DFT results

At the ωB97X-D3(BJ) level, gaseous SbMe2 (name: dimethylantimony) shows a Sb–C distance (center to ligand) of 2.149 Å and a bond angle ∠(C–Sb–C) of 93 degrees.
At the ωB97X-D3(BJ) level, gaseous SbMe2⁺ (singlet, cation of: dimethylantimony) shows a Sb–C distance (center to ligand) of 2.098 Å and a bond angle ∠(C–Sb–C) of 96 degrees.
At the ωB97X-D3(BJ) level, gaseous SbEt3⁺ (doublet, cation of: triethylantimony) shows a Sb–C distance (center to ligand) of 2.118 Å, a θ_min(C–Sb–C) of 108 degrees and a maximum bond angle θ(C-Sb-C) of 109 degrees.
At the PBE0-D3(BJ) level, gaseous SbMe2(NCO) shows a d_Sb-C (central atom-ligand bond) of 2.142 Å, a d_Sb-N (central atom-ligand bond) of 2.046 Å, an intrinsic atomic orbital (IAO) charge of the central Sb atom of 0.96 e and a Bader charge of the central Sb atom of 1.34 e.